Calculated properties

Q: What does r2SCAN give for tetragonal CuRh2Ni5 (space group I4/mmm)?
A: The mean interband ε2 from 800 to 2500 nm is 64.

Q: What does r2SCAN give for orthorhombic Au2La3Si3 (space group Cmcm)?
A: The mean interband ε2 from 800 to 2500 nm is 25.